First-principles data

## Be3ZnS3Se (P3m1)
r2SCAN results
calculated minimum direct band gap: 4.018 eV

## MgYAu4 (F-43m)
r2SCAN results
remark: without LO-TO splitting
top zone-centre optical mode: 217 cm⁻¹

## VMo4 (R-3m)
r2SCAN results
room-temperature resistivity: 5 μΩ-cm

## Zn3HgS2Se2 (C2)
Stillinger-Weber (force field) results
bulk modulus: 77 GPa

## half-Heusler DyPtSb
PBEsol results
unit cell dimension a: 6.536 Å
calculated density: 11.40 g/cm3
mean distance to the closest neighbouring atom: 2.830 Å
mean separation ⟨d⟩ between antimony and its 4 closest neighbors: 2.830 Å

## TiSiO4 (I-4m2)
HSE06+BSE results
E_B of the lowest-lying direct exciton: 2.324 eV
E_opt (first bright exciton): 3.745 eV
589 nm refractive index with excitonic contributions included: 1.655

## NiCo2SiGe (P-6m2), at 3 GPa
HSE06 results
DOS within ~0.2 eV of E_F: 0.399 states/eV per atom

## Bi2O2S (bismuth oxysulfide) (P-3m1)
r2SCAN results
unit cell dimension a: 3.965 Å
lattice constant c: 6.800 Å
calculated density: 8.646 g/cm3
mean distance to the closest neighbouring atom: 2.458 Å